First-principles data

reaction Mo(CH2CHCH2)Cp(CO)2* → Mo(cyclo[CCHCHCHCH])(CH2CHCH2)(CO)2* + H* on Mo(110) precovered with 11.4 H per nm², lateral cell area: 1.75 nm² | harmonic transition-state theory on rev-vdW-DF2 (remark: this method missed its lab check on clean surfaces' barriers; may be too fast, as any rise to the separated fragments isn't counted) | log10 of the reaction probability per collision from the gas (300 °C, if the layer doesn't block it): 0.0
elementary step C2H2_ad → 2 CH_ad on Rh(111) with an I precoverage of 4.0 × 10¹⁴ atoms/cm², lateral cell area: 1.01 nm² | harmonic transition-state theory on r2SCAN+rVV10//rev-vdW-DF2 (remark: the same calculation in rev-vdW-DF2 missed its lab check on clean surfaces' barriers; any barrier to entering the layer is left out; only an estimate, as no saddle converged; the slab's lower magnetic state isn't used) | log10 of the reaction probability per collision from the gas (300 °C, if the layer doesn't block it): 0.0
reaction Ru(EtCp)(dmpd)* → Ru(cyclo[C(CHCH3)CHCHCHCH])(dmpd)* + H* on Ru(0001) precovered with 0.6 dmpd per nm², 1.59 nm² cell, dmpd: 2,4-dimethylpentadienyl | harmonic transition-state theory on rev-vdW-DF2 (remark: this method missed its lab check on clean surfaces' barriers; any barrier to entering the layer is left out; may be too fast, as any rise to the separated fragments isn't counted) | log10 of the reaction probability per collision from the gas (300 °C, if the layer doesn't block it): 0.0
O2(ad) → 2 O(ad) on Ir(111) (EtCp precoverage: 1.9 nm⁻²), lateral cell area: 1.61 nm² | harmonic transition-state theory on RPBE//rev-vdW-DF2 (remark: any barrier to entering the layer is left out) | log10 of the reaction probability per collision from the gas (300 °C, if the layer doesn't block it): 0.0